ordered Sn0.25Ge0.5Si0.25O2 (space group Cmmm) was studied in rigid-ion Morse (force field), where its volume equals 9.7 A^3/atom. La2Sc2SnSi (space group I4mm) was studied in MACE-MPA-0 (machine-learned potential), where its volume equals 27.2 A^3/atom. NaYZr2O6 (space group Pmm2) was studied in PBEsol, where its volume equals 14.6 A^3/atom. MgLuIn3Zn3 (space group P-4m2) was studied in PBEsol, where its volume equals 19.6 A^3/atom.